compound; theory; nearest-neighbour Al_ads–Cu_surf distance [angstrom]; nearest-neighbour Cl_ads–Cu_surf distance [angstrom]; maximum Al–Cl bond distance in the adsorbate [angstrom]
AlCl2 adsorbed on the Cu(111) surface; rev-vdW-DF2; 2.44; 2.62; 2.20